Compound & Space group & Case & Method & Result \\
\hline
Se$_4$SnZr & P2$_1$/m & freestanding sheet, number of layers: 2 & LDA & effective mass of electrons 0.56 mₑ \\
AsSc$_4$SeTe$_3$ & Cm & - & PET-OMAD-S (machine-learned potential) & polycrystalline shear wave velocity 2.687 km s⁻¹; θ$_D$ from the mean sound velocity 304.1 K \\
Al$_2$NiRu$_2$ & I4mm & - & HSE12 & calculated electronic band gap 0.00 eV \\
CoGaNbRh & I$\bar{4}$m2 & - & N12 & D(E) averaged from about 0.4 eV below to about 0.4 eV above E$_F$ 0.631 states/eV per atom \\
N$_4$Ta$_3$Ti$_5$ & P4mm & - & HSE06 & D(E) averaged from about 0.4 eV below to about 0.4 eV above E$_F$ 0.425 states/eV per atom \\
Ca6Si2O & P21/c & - & r2SCAN & a-axis lattice constant 6.769 angstrom; b lattice parameter 6.883 angstrom; unit-cell edge length c 11.75 angstrom \\
InTe-II & - & - & v2-sregTM & D(E) averaged from about 0.4 eV below to about 0.4 eV above E$_F$ 0.452 states/eV per atom \\
Al$_2$Ba$_2$O$_9$SnSr & P$\bar{3}$m1 & - & PBEsol & D(E) averaged from about 0.4 eV below to about 0.4 eV above E$_F$ 0.708 states/eV per atom; ΔE$_{mix}$ vs. P$\bar{3}$m1 Sr$_3$Al$_2$SnO$_9$ and P$\bar{3}$m1 Ba$_3$Al$_2$SnO$_9$ 1.218 meV/atom \\